[vdW-DF-C09] intermetallic MgSc4Ag, (101) film, ca. 13 Å thick: workfunction = 2.58 eV